ordered Zn$_{0.25}$Cd$_{0.75}$S (P$\bar{4}$3m, #215)
functional: HSE06
remark: doubtful: it includes the strain energy of another functional's geometry
energy of mixing ΔE$_{mix}$ (reference states: ZnS and CdS, both in space group F$\bar{4}$3m): 10.61 meV per atom

ordered Zn$_{0.5}$Cd$_{0.5}$S (P$\bar{4}$m2, #115)
functional: HSE06
remark: doubtful: it includes the strain energy of another functional's geometry
energy of mixing ΔE$_{mix}$ (reference states: ZnS and CdS, both in space group F$\bar{4}$3m): 15.78 meV per atom